Calculated properties

1. Cd₂MgS₂Te (No. 156): PET-OMAD-S (machine-learned potential) elastic constant C44 12.63 GPa, Poisson's ratio (Hill average) 0.363, longitudinal speed of sound in a polycrystal 3.909 km/s, transverse speed of sound in a polycrystal 1.811 km/s, elastic Debye temperature 202.4 K
2. RbIBr₂ (No. 166): DFT-LDA elastic constant C44 -0.88 GPa
3. RbKLi₂Te₂ (No. 99): PET-OMat-S+D3(BJ) (machine-learned potential) elastic constant C44 9.41 GPa, Poisson's ratio (Hill average) 0.251, longitudinal speed of sound in a polycrystal 3.249 km/s, transverse speed of sound in a polycrystal 1.873 km/s, elastic Debye temperature 200.0 K
4. Y₂ZnCo₃ (No. 166): PET-OMat-S (machine-learned potential) elastic constant C44 25.50 GPa, Poisson's ratio (Hill average) 0.367, longitudinal speed of sound in a polycrystal 4.207 km/s, transverse speed of sound in a polycrystal 1.931 km/s, elastic Debye temperature 257.1 K
5. YZr₂N₃ (No. 164): MACE-MPA-0 (machine-learned potential) elastic constant C44 137.3 GPa, Poisson's ratio (Hill average) 0.245, longitudinal speed of sound in a polycrystal 7.597 km/s, transverse speed of sound in a polycrystal 4.415 km/s, elastic Debye temperature 620.7 K
6. Ta₄Ru₃ (No. 191): PET-OMat-S (machine-learned potential) elastic constant C44 36.84 GPa, Poisson's ratio (Hill average) 0.355, longitudinal speed of sound in a polycrystal 4.630 km/s, transverse speed of sound in a polycrystal 2.197 km/s, elastic Debye temperature 288.6 K
7. PtAu₃ (No. 123): PET-OMAD-S (machine-learned potential) elastic constant C44 34.55 GPa, Poisson's ratio (Hill average) 0.432, longitudinal speed of sound in a polycrystal 3.331 km/s, transverse speed of sound in a polycrystal 1.155 km/s, elastic Debye temperature 154.0 K
8. CdHg₄Se₅ (No. 82): Stillinger-Weber (force field) elastic constant C44 25.10 GPa, Poisson's ratio (Hill average) 0.322, longitudinal speed of sound in a polycrystal 3.211 km/s, transverse speed of sound in a polycrystal 1.644 km/s, elastic Debye temperature 180.4 K
9. In₃PAsSb (No. 156): DFT-LDA elastic constant C44 23.31 GPa, Poisson's ratio (Hill average) 0.308, Vickers hardness (empirical estimate) 3.848 GPa, longitudinal speed of sound in a polycrystal 4.047 km/s, transverse speed of sound in a polycrystal 2.133 km/s, elastic Debye temperature 233.1 K
10. SrSnF₆ (No. 148): SevenNet-l3i5 (machine-learned potential) elastic constant C44 18.56 GPa, Poisson's ratio (Hill average) 0.100, longitudinal speed of sound in a polycrystal 2.692 km/s, transverse speed of sound in a polycrystal 1.794 km/s, elastic Debye temperature 214.4 K
11. ScTi2InC (P4/mmm): PET-OMat-S (machine-learned potential) elastic constant C44 79.40 GPa, Poisson's ratio (Hill average) 0.206, longitudinal speed of sound in a polycrystal 6.766 km/s, transverse speed of sound in a polycrystal 4.118 km/s, elastic Debye temperature 532.7 K
12. LuSc₅N₆ (No. 164): PET-MAD-S 1.6 (machine-learned potential) elastic constant C44 165.5 GPa, Poisson's ratio (Hill average) 0.167, longitudinal speed of sound in a polycrystal 8.467 km/s, transverse speed of sound in a polycrystal 5.352 km/s, elastic Debye temperature 775.8 K
13. Sr₂AuCu (No. 160): MACE-MPA-0 (machine-learned potential) elastic constant C44 7.33 GPa, Poisson's ratio (Hill average) 0.293, longitudinal speed of sound in a polycrystal 2.561 km/s, transverse speed of sound in a polycrystal 1.387 km/s, elastic Debye temperature 141.6 K
14. Sc4Au6LiCu (I4mm): SevenNet-0 (machine-learned potential) elastic constant C44 26.09 GPa, Poisson's ratio (Hill average) 0.396, longitudinal speed of sound in a polycrystal 3.541 km/s, transverse speed of sound in a polycrystal 1.472 km/s, elastic Debye temperature 188.3 K
15. BaNiCuSi (No. 187): PET-OMat-S (machine-learned potential) elastic constant C44 8.66 GPa, Poisson's ratio (Hill average) 0.335, longitudinal speed of sound in a polycrystal 4.112 km/s, transverse speed of sound in a polycrystal 2.051 km/s, elastic Debye temperature 249.0 K
16. FePt₂In (No. 123): PET-OMat-S (machine-learned potential) (remark: not the ground state) elastic constant C44 53.45 GPa, Poisson's ratio (Hill average) 0.396, longitudinal speed of sound in a polycrystal 3.824 km/s, transverse speed of sound in a polycrystal 1.585 km/s, elastic Debye temperature 211.9 K
17. InAl3N2P2 (P3m1): MACE-MPA-0 (machine-learned potential) elastic constant C44 37.11 GPa, Poisson's ratio (Hill average) 0.322, Vickers hardness (empirical estimate) 6.047 GPa, longitudinal speed of sound in a polycrystal 6.574 km/s, transverse speed of sound in a polycrystal 3.370 km/s, elastic Debye temperature 438.6 K
18. scheelite-type ZrGeO₄: r²SCAN elastic constant C44 79.96 GPa, Poisson's ratio (Hill average) 0.313, longitudinal speed of sound in a polycrystal 7.724 km/s, transverse speed of sound in a polycrystal 4.031 km/s, elastic Debye temperature 613.1 K
19. AgGa3As2Se2 (P-4m2): PET-MAD-S 1.6+D3(BJ) (machine-learned potential) elastic constant C44 30.21 GPa, Poisson's ratio (Hill average) 0.305, longitudinal speed of sound in a polycrystal 4.179 km/s, transverse speed of sound in a polycrystal 2.212 km/s, elastic Debye temperature 256.9 K
20. TeAsBr (No. 156): PET-MAD-S 1.6+D3(BJ) (machine-learned potential) elastic constant C44 12.61 GPa, Poisson's ratio (Hill average) 0.231
21. Ca₂ZrPbO₆ (No. 146): SevenNet-0 (machine-learned potential) elastic constant C44 56.20 GPa, Poisson's ratio (Hill average) 0.302, longitudinal speed of sound in a polycrystal 5.840 km/s, transverse speed of sound in a polycrystal 3.108 km/s, elastic Debye temperature 427.3 K
22. BaOsRuO6 (P312): MACE-MPA-0 (machine-learned potential) elastic constant C44 24.45 GPa, Poisson's ratio (Hill average) 0.354, longitudinal speed of sound in a polycrystal 4.538 km/s, transverse speed of sound in a polycrystal 2.159 km/s, elastic Debye temperature 288.6 K
23. Cd2Be4S5Se (R3m): PET-OMAD-S (machine-learned potential) elastic constant C44 30.76 GPa, Poisson's ratio (Hill average) 0.291, longitudinal speed of sound in a polycrystal 5.604 km/s, transverse speed of sound in a polycrystal 3.040 km/s, elastic Debye temperature 386.6 K
24. NiGa₂Se₄ (No. 82): PET-OMat-S (machine-learned potential) elastic constant C44 19.06 GPa, Poisson's ratio (Hill average) 0.321, longitudinal speed of sound in a polycrystal 3.185 km/s, transverse speed of sound in a polycrystal 1.634 km/s, elastic Debye temperature 188.6 K
25. WSi₅C₆ (No. 156): PET-OMat-S (machine-learned potential) elastic constant C44 105.7 GPa, Poisson's ratio (Hill average) 0.234, longitudinal speed of sound in a polycrystal 8.871 km/s, transverse speed of sound in a polycrystal 5.228 km/s, elastic Debye temperature 778.0 K
26. ZnCd3C4N8 (R-3m): PET-OMAD-S (machine-learned potential) elastic constant C44 11.77 GPa, highest zone-centre vibration of the computed cell 2043 cm⁻¹, energy of mixing from CdCN2 and ZnCN2 in the R-3m structure 9.833 meV/atom, Poisson's ratio (Hill average) 0.382, longitudinal speed of sound in a polycrystal 5.280 km/s, transverse speed of sound in a polycrystal 2.308 km/s
27. Hf₃MoRu₂ (No. 123): GGA-PBEsol elastic constant C44 80.75 GPa, Drude plasma energy (mean over directions) 5.405 eV, Drude plasma energy (in the basal plane) 5.801 eV, Drude plasma energy (along c) 4.510 eV, resistivity times mean free path, ρλ (mean over directions) 9.880 10⁻¹⁶ Ω m², resistivity times mean free path, ρλ (in the basal plane) 8.328 10⁻¹⁶ Ω m²
28. La₄IrZn₃ (No. 123): PET-OMat-S (machine-learned potential) elastic constant C44 17.44 GPa, Poisson's ratio (Hill average) 0.351, longitudinal speed of sound in a polycrystal 3.232 km/s, transverse speed of sound in a polycrystal 1.549 km/s, elastic Debye temperature 175.7 K
29. Sr₂PtSe (No. 166): PET-MAD-S 1.6+D3(BJ) (machine-learned potential) elastic constant C44 37.26 GPa, Poisson's ratio (Hill average) 0.247, longitudinal speed of sound in a polycrystal 3.592 km/s, transverse speed of sound in a polycrystal 2.081 km/s, elastic Debye temperature 223.3 K
30. InGa₅Sb₆ (No. 156): MACE-MPA-0+D3(BJ) (machine-learned potential) elastic constant C44 19.97 GPa, Poisson's ratio (Hill average) 0.305, Vickers hardness (empirical estimate) 3.523 GPa, longitudinal speed of sound in a polycrystal 3.862 km/s, transverse speed of sound in a polycrystal 2.047 km/s, elastic Debye temperature 220.0 K
31. Ti₂MoNi (No. 123): EAM (force field) elastic constant C44 87.55 GPa, Poisson's ratio (Hill average) 0.312, longitudinal speed of sound in a polycrystal 5.720 km/s, transverse speed of sound in a polycrystal 2.990 km/s, elastic Debye temperature 399.5 K
32. Cd₅S₂Te₃ (No. 119): MACE-MPA-0 (machine-learned potential) elastic constant C44 19.33 GPa, Poisson's ratio (Hill average) 0.351, longitudinal speed of sound in a polycrystal 3.335 km/s, transverse speed of sound in a polycrystal 1.597 km/s, elastic Debye temperature 168.1 K